Simulation summary

When a Mo substitutional on Si (Mo$_{Si}$) in 4H-silicon carbide (#186) (4H polytype, charge 0, spin 1, on the quasi-cubic site of Si, about C3v symmetry, nucleus: Mo with 4 C at 2.02 to 2.07 Å, part of the defect and with the most spin) is calculated with DD-PBE0 on HSE06 geometries (remark: transition-metal guests' couplings missed their lab check; the orbital term is left out, and may be large), the ⁹⁵Mo Fermi-contact hyperfine constant is 53.8 MHz and the molybdenum-95 axial hyperfine coupling b (A∥ = a + 2b) is -3.72 MHz.
We ran r²SCAN on HSE06 geometries on a Mo substitutional on Al (Mo$_{Al}$) in α-alumina (#167) (charge 0, spin 3/2, about C3 symmetry, nucleus: Mo with 6 O at 2.03 to 2.08 Å, part of the defect and with the most spin) (remark: transition-metal guests' couplings missed their lab check; the orbital term is left out, and may be large) and found that its ⁹⁵Mo Fermi-contact hyperfine constant is 90.0 MHz and its molybdenum-95 axial hyperfine coupling b (A∥ = a + 2b) is -0.45 MHz.